Q: What does RPBE on r2SCAN geometries give for manganese diffusion via vacancies in titanium carbosilicide (space group P6_3/mmc) (substituting for Si, as a complex with a vacant Si site)?
A: The Mn magnetic moment at the saddle point is 2.83 μB.

Q: What does optB86b-vdW on r2SCAN geometries give for manganese diffusion via vacancies in titanium diboride (space group P6/mmm) (substituting for Ti, as a complex with a vacant Ti site)?
A: The magnetic moment of the manganese atom in the minimum-energy configuration is 1.64 μB.

Task: estimate the optB86b-vdW on r2SCAN geometries result for manganese replacing aluminum in vanadium aluminium carbide (space group P6_3/mmc).
Answer: Mn magnetic moment 2.92 μB

Task: estimate the RPBE on r2SCAN geometries result for Mn_{i} diffusion in trimolybdenum silicide (space group Pm-3n).
Answer: Mn magnetic moment at the saddle point 0 μB

Task: estimate the r2SCAN result for the substitutional-interstitial Mn-N pair (Mn on the Co site) in cobalt metal (space group Fm-3m) (cell with 108 lattice sites, defect–defect distance 3.96 Å, 1 bridging host atom, N 6-fold coordinated to Co).
Answer: Mn magnetic moment 3.43 μB and N magnetic moment 0.04 μB